Computed values

Calculations on a P atom (in a molecule with no bond to the surface; bonded to 4 O) of intact adsorbed PO(OMe)3 on α-cristobalite SiO₂(101) with 4.9 Q³ silanols/nm² (0.61 nm⁻² coverage) with r2SCAN+rVV10 yield a distance from P to its nearest bonded O neighbour of 1.48 Å, a maximum P–O bond length of 1.57 Å and a vertical distance above the highest heavy atom of the adsorbate-free surface of 2.5 Å.